Simulation summary

When Sc(Pt) (10-fold site) in Ge2 Pt3 (Cmcm, No. 63) (1 in every 18 substituted) is calculated with MACE-MPA-0 (machine-learned potential), the energy of substitution is -1.1 eV.

We ran r2SCAN meta-GGA on Sb(Cd) (site 1 of 2) in ordered Cd0.5Zn0.5S0.75Se0.25 (R3m, No. 160) (1 in every 8 substituted) (remark: doubtful: the cell's symmetry or starting geometry may have kept it from a lower structure) and found that its energy of substitution is 3.3 eV.

We ran HSE06 hybrid DFT on Au(Cu) in Cu1 Ir7 (Fm-3m, No. 225) (1 in every 4 substituted) and found that its energy of substitution is 1.3 eV.

We ran MS-B86bl on Y substituting for Cr in C40 CrSi2 (P6222) (1 in 9) (remark: doubtful: it includes the strain energy of another functional's geometry) and found that its energy of substitution is 3.4 eV.

We ran DFT (PBEsol) on Ca(Ba) (20-fold site) in Ba1 Pt3 (C2/m, No. 12) (1 in every 9 substituted) and found that its energy of substitution is 0.0 eV.

When Ag(Zn) (9-fold site) in La1 Rh2 Zn5 (Immm, No. 71) (1 in every 20 substituted) is calculated with r²SCAN+SOC (remark: doubtful: it includes the strain energy of another functional's geometry), the energy of substitution is 0.6 eV.

When Cd substituting for Nb in Sr2AlNbO6 (Fm-3m) (1 in 4) is calculated with r²SCAN+D3(BJ), the energy of substitution is 12.6 eV.

We ran HSE06+D3(BJ) on S(Se) (site 2 of 3) in Ni1 Se6 V2 (C2/m, No. 12) (1 in every 18 substituted) and found that its energy of substitution is -0.4 eV.

We ran SevenNet-0+D3(BJ) (machine-learned potential) on Pd(Mg) in wurtzite-derived Mg2PN3 (1 in every 12 substituted) and found that its energy of substitution is 3.8 eV.

When Zn(Al) (site 1 of 2) in Al2 Fe1 Mg1 Rh4 (P4/mmm, No. 123) (1 in every 8 substituted) is calculated with MACE-MPA-0 (machine-learned potential), the energy of substitution is 1.5 eV.

When Cl(S) (site 1 of 3) in ordered GeS0.5Se0.5 (P3m1, No. 156) (1 in every 12 substituted) is calculated with DFT (PBEsol) (remark: doubtful), the energy of substitution is 0.4 eV.

We ran N12 on Ba(Sr) (3-fold site) in In1 Pd2 Sr5 (Fmmm, No. 69) (1 in every 20 substituted) (remark: doubtful: it includes the strain energy of another functional's geometry) and found that its energy of substitution is 0.1 eV.

When Ag(Ti) in NiAs-type TiSe (1 in every 18 substituted) is calculated with DFT (PBEsol), the energy of substitution is 2.9 eV.

We ran vdW-DF-cx on Pt(Pd) in Pd1 Sn3 Sr2 (Fmmm, No. 69) (1 in every 4 substituted) (remark: doubtful: it includes the strain energy of another functional's geometry) and found that its energy of substitution is -0.1 eV.

We ran r2SCAN meta-GGA on Ca substituting for Sr in Sr2HfAlO6 (Fm-3m) (1 in 8) and found that its energy of substitution is 0.4 eV.

We ran N12 on Sn(Bi) in Bi1 Ga1 Pt5 (P4/mmm, No. 123) (1 in every 4 substituted) (remark: doubtful: it includes the strain energy of another functional's geometry) and found that its energy of substitution is -1.1 eV.

We ran HSE06 hybrid DFT on Zn(Cu) in Ag1 Cl4 Cu2 (P-42m, No. 111) (1 in every 8 substituted) (remark: doubtful: it includes the strain energy of another functional's geometry) and found that its energy of substitution is -2.5 eV.

We ran DFT (PBEsol) on Zr substituting for Hf (next to 6 N) in Hf2Nb2CN3 (P4/mmm) (1 in 8) and found that its energy of substitution is -0.1 eV.

We ran DFT-LDA on Si(Al) in Al1 Ga5 Sb6 (Pmm2, No. 25) (1 in every 4 substituted) (remark: doubtful: it includes the strain energy of another functional's geometry) and found that its energy of substitution is 1.2 eV.

We ran SOGGA on P(O) in O1-NiO2 (P-3m1, No. 164) (1 in every 18 substituted) (remark: doubtful: it includes the strain energy of another functional's geometry) and found that its energy of substitution is -1.9 eV.

We ran r2SCAN meta-GGA on Pb(Eu) in Eu1 K1 O3 Pd1 (C2/m, No. 12) (1 in every 6 substituted) and found that its energy of substitution is 5.6 eV.

We ran DFT (PBEsol) on S(Se) in Sc1 Se2 Y1 (R-3m, No. 166) (1 in every 14 substituted) and found that its energy of substitution is -0.7 eV.

We ran TM on La substituting for Ba in BaPdAlSi2 (I-4m2) (1 in 5) (remark: doubtful: it includes the strain energy of another functional's geometry) and found that its energy of substitution is -1.4 eV.

When Se(Te) in Mg1 Pd5 Te1 (P4/mmm, No. 123) (1 in every 4 substituted) is calculated with HSE06 hybrid DFT, the energy of substitution is 0.5 eV.